Computed values

DD-PBE0 on HSE06 geometries run on 4H-carborundum, interstitial Mo (Mo_{i}), 4H polytype, charge +1, spin 1/2, about C3v symmetry, nucleus: C with 4 Si at 1.83 to 2.06 Å and 1 Mo at 2.19 Å, 2.19 Å from the atom with the most spin, mean of 3 alike finished: isotropic ¹³C hyperfine coupling a = -0.08 MHz, axial ¹³C hyperfine coupling b (A∥ = a + 2b) = 5.50 MHz, net spin on the atom (in its Voronoi cell) = 0.063 electrons